transition-state theory on optB88-vdW//r2SCAN+rVV10 gives MoCl5 adsorbed on a full inhibitor layer of CF3COOH (bound by CF3COOH → C2OF3* + O* + ½ H2; 3.4 per nm²), less one molecule per cell, on clean W(110) surface (cell footprint 1.48 nm²) (remark: not checked against measurements; with estimated vibrations) an Arrhenius activation energy Ea,des for desorption of the intact molecule, T = 400 °C of 2.12 eV, a base-10 logarithm of the rate constant for desorption of the intact molecule in s⁻¹ at 250 °C of -1.8, a base-10 logarithm of the rate constant for desorption of the intact molecule in s⁻¹ at 400 °C of 2.8 and a base-10 logarithm of the rate constant for desorption of the intact molecule in s⁻¹ at 550 °C of 5.7.

transition-state theory on rev-vdW-DF2//r2SCAN+rVV10 gives chlorotrimethylsilane adsorbed on SiOCH, modeled as methylated amorphous SiO₂ with 2.8 Si-CH₃ and 1.4 OH per nm² (cell footprint 1.45 nm²) (remark: not checked against measurements; one patch of a glass that a learned potential made; the slab may have a lower form) an Arrhenius activation energy Ea,des for desorption of the intact molecule, T = 250 °C of 0.46 eV, a base-10 logarithm of the rate constant for desorption of the intact molecule in s⁻¹ at 150 °C of 10.7, a base-10 logarithm of the rate constant for desorption of the intact molecule in s⁻¹ at 250 °C of 11.8, a base-10 logarithm of the rate constant for desorption of the intact molecule in s⁻¹ at 350 °C of 12.5 and a base-10 logarithm of the rate constant for desorption of the intact molecule in s⁻¹ at 450 °C of 13.0.

transition-state theory on HSE06-D3(BJ)//r2SCAN+rVV10 predicts that tricarbonyl(2,3-dimethylbutadiene)ruthenium adsorbed on β-Si₃N₄(0001) surface with OH and NH densities of 6.0 and 6.0 nm⁻², respectively (cell footprint 1.50 nm²) (remark: not checked against measurements; the slab has a lower form) has an Arrhenius activation energy Ea,des for desorption of the intact molecule, T = 250 °C of 0.57 eV, a base-10 logarithm of the rate constant for desorption of the intact molecule in s⁻¹ at 150 °C of 11.5 and a base-10 logarithm of the rate constant for desorption of the intact molecule in s⁻¹ at 250 °C of 12.8.

transition-state theory on rev-vdW-DF2//r2SCAN+rVV10 predicts that isopropanol adsorbed on amorphous Al₂O₃ film surface with an areal OH density of 7.2/nm² (cell footprint 1.11 nm²) (remark: not checked against measurements; one patch of a glass that a learned potential made; the slab has a lower form) has an Arrhenius activation energy Ea,des for desorption of the intact molecule, T = 250 °C of 0.99 eV, a base-10 logarithm of the rate constant for desorption of the intact molecule in s⁻¹ at 150 °C of 5.5, a base-10 logarithm of the rate constant for desorption of the intact molecule in s⁻¹ at 250 °C of 7.7, a base-10 logarithm of the rate constant for desorption of the intact molecule in s⁻¹ at 350 °C of 9.2 and a base-10 logarithm of the rate constant for desorption of the intact molecule in s⁻¹ at 450 °C of 10.3.

transition-state theory on optB88-vdW//r2SCAN+rVV10 gives (2,4-dimethylpentadienyl)(ethylcyclopentadienyl)ruthenium adsorbed on a full inhibitor layer of bis(dimethylamino)dimethylsilane (bound by SiMe2(NMe2)2 → SiC6H17N2* + ½ H2; 1.9 per nm²), less one molecule per cell, on clean Ru(0001) surface (cell footprint 1.57 nm²) (remark: not checked against measurements; with estimated vibrations) an Arrhenius activation energy Ea,des for desorption of the intact molecule, T = 250 °C of 1.28 eV, a base-10 logarithm of the rate constant for desorption of the intact molecule in s⁻¹ at 150 °C of 3.7, a base-10 logarithm of the rate constant for desorption of the intact molecule in s⁻¹ at 250 °C of 6.6 and a base-10 logarithm of the rate constant for desorption of the intact molecule in s⁻¹ at 350 °C of 8.5.